Crystal  Case  Functional  Greatest force pulling the departing fragment back [eV/Å]  Rise of the departing fragment at the greatest force [Å]
H-covered Si(111) (one H on each first-layer Si) after incorporating 2.6 HCl units per nm² of surface  recoil ejection of Si from the surface, kick along the outward normal to the Si atom and not to its ligands, which has 1 Si-Si and 3 Si-Cl bonds to the surface or its ligands and lies 0.82 Å below the highest atom, 1.15 nm² cell at 0 K, one trajectory after a recoil of 4.707 eV, the departing fragment being the kicked atoms with any ligands that hung on them, less any that have broken away  r²SCAN molecular dynamics  1.44  0.09